Calculated properties

| crystal | symmetry | case | theory | remark | result |
|---|---|---|---|---|---|
| (Y_MoV_S) pair in suspended monolayer 2H-MoS$_2$ | - | - | dielectric-dependent range-separated hybrid r2SCAN | - | highest stable charge 1 e; lowest stable charge -2 e |
| HfZrO$_4$ | P2$_1$, no. 4 | point defect Cu$_{Hf}$, ordered phase of the alloy | HSE06 | a further charge may be stable; the carriers may be the host's own; a charge may not be stable; this method missed its lab check | highest stable charge 3 e |